Al6Ni in R-3
functional: DFT-PBEsol
optical reflectivity at a wavelength of 589 nm: 73.60 %
refractive index at a wavelength of 589 nm: 2.978
Im(ñ) at 589 nm: 5.413
refractive index at a wavelength of 193 nm: 0.379
Im(ñ) at 193 nm: 2.367

Ni2ZrSi6 in Immm
functional: DFT-PBEsol
optical reflectivity at a wavelength of 589 nm: 55.03 %
refractive index at a wavelength of 589 nm: 3.619
Im(ñ) at 589 nm: 3.295
refractive index at a wavelength of 193 nm: 1.462
Im(ñ) at 193 nm: 2.801